First-principles data

HfZr2Co in Cmcm was studied in r2SCAN, where its computed band-gap energy equals 0.00 eV. Within HSE06, KCrSnS4 in P2/m is found to have a computed band-gap energy of 1.96 eV. rubidium auride in P63/mmc was studied in HSE06, where its computed band-gap energy equals 0.00 eV. CsNa2Ag3Sb2 in R-3m was studied in HSE06, where its computed band-gap energy equals 0.96 eV.